Simulation summary

a BaCoF6(11-20) slab (#166) (d_slab = 3.6 Å) was studied in r2SCAN+SOC, where its electron affinity equals 7.7 eV.
Within HISS+SOC, a RbK2SnSb3(010) slab (#8) (d_slab = 8.6 Å) is found to have an electron affinity of 3.3 eV.
Within PBEsol, a Ca2SnS4(100) slab (#55) (d_slab = 10.6 Å) is found to have an electron affinity of 4.8 eV.
Within HISS, a 2D sheet of ZrSnS4 (#26) (1L) is found to have an electron affinity of 6.1 eV.
a MgMnF4(001) slab (#15) (d_slab = 7.3 Å) was studied in HSE06, where its electron affinity equals 2.6 eV.
Si substituting for C in a sheet of CoC4N2H4Cl2 (1 in 8) was studied in HSE06 (remark: doubtful: the run may have ended in a false, metastable or unconverged electronic or spin state), where its electron affinity equals 3.8 eV.
Within HSE06, the (11-20) surface of Rb2YScS4 (P-3m1) (3.9 Å film) is found to have an electron affinity of 1.9 eV.
Within N12, a MgCd2Se3(010) slab (#44) (d_slab = 19.2 Å) is found to have an electron affinity of 4.2 eV.
a Cd3Zn2SeTe4(010) slab (#44) (d_slab = 8.8 Å) was studied in HISS, where its electron affinity equals 3.6 eV.
a double perovskite La2ZnPtO6(010) slab (d_slab = 8.6 Å) was studied in r2SCAN, where its electron affinity equals 4.7 eV.
an In3Ga2AsSb4(100) slab (#44) (d_slab = 4.4 Å) was studied in r2SCAN+D4, where its electron affinity equals 3.9 eV.
Within HISS, an ordered Sn0.5Ge0.25Si0.25(010) slab (#40) (12.1 Å thick hydrogen-passivated film) (remark: doubtful: this k-mesh is coarse for a metal) is found to have an electron affinity of 3.9 eV.
Within HSE06, an In2Se(0001) slab (#194) (d_slab = 5.6 Å) (remark: doubtful: this k-mesh is coarse for a metal) is found to have an electron affinity of 3.4 eV.
a NaLaSe2(10-10) slab (#166) (d_slab = 12.5 Å) was studied in r2SCAN, where its electron affinity equals 2.8 eV.
a RbLiPdF6(11-20) slab (#149) (d_slab = 7.9 Å) was studied in HSE06, where its electron affinity equals 7.2 eV.
A sheet of C3NH5Br (P-1) (1 layer) was studied in LDA, where its electron affinity equals 3.3 eV.
The (100) surface of Ba2InO3Br (P4/nmm) (4.2 Å film) was studied in r2SCAN, where its electron affinity equals 3.2 eV.
Within PBEsol+SOC, a (001) slab of Y2O3 (thickness of about 13 Å, with substitution of the outermost Y by Gd) is found to have an electron affinity of 1.9 eV.
a RaCa2Sb2(10-11) slab (#164) (d_slab = 11.9 Å) was studied in PBEsol, where its electron affinity equals 2.2 eV.
A 2D sheet of Zr2TiS4Se2 (#8) (thickness of 2 layers) was studied in LDA (remark: doubtful), where its electron affinity equals 5.7 eV.
The (010) surface of HgZnSe2 (Cm) (10.3 Å film) was studied in r2SCAN+rVV10, where its electron affinity equals 4.5 eV.
a BaSrCdAs2(110) slab (#36) (d_slab = 8.7 Å) was studied in PBEsol, where its electron affinity equals 2.1 eV.
Within PBEsol, an In2SnTeO8(010) slab (#65) (d_slab = 3.5 Å) is found to have an electron affinity of 5.6 eV.
a chalcopyrite BeGeN2(110) slab (d_slab = 4.4 Å) was studied in PBEsol, where its electron affinity equals 4.7 eV.